Simulation summary

cubic Al4N3P (P-43m), +2.25% biaxial strain in the (001) plane; r2SCAN; calculated density: 2.927 g/cm^3; ⟨dNN⟩: 2.004 angstrom; smallest first-neighbour distance of phosphorus: 2.207 angstrom; largest P–ligand distance in the first coordination shell: 2.207 angstrom; εzz (z normal to the (001) plane): -2.357 %
tetragonal CuNbAl2 (P4/mmm); r2SCAN; calculated density: 5.926 g/cm^3; ⟨dNN⟩: 2.730 angstrom; a-axis length: 3.961 angstrom; lattice parameter c: 3.758 angstrom; mean distance d_avg of the 12 nearest atoms from the Cu site: 2.754 angstrom
tetragonal Ag2GaScS4 (I-4); r2SCAN; calculated density: 4.166 g/cm^3; ⟨dNN⟩: 2.372 angstrom; a-axis length: 5.732 angstrom; lattice parameter c: 11.13 angstrom; mean distance d_avg of the 4 nearest atoms from the Sc site: 2.456 angstrom
orthorhombic SrCaMg4In2Sn2 (Amm2); r2SCAN; calculated density: 4.214 g/cm^3; ⟨dNN⟩: 2.998 angstrom; a-axis length: 6.568 angstrom; cell parameter along the b axis: 6.574 angstrom; lattice parameter c: 12.63 angstrom; mean distance d_avg of the 5 nearest atoms from the In site: 2.887 angstrom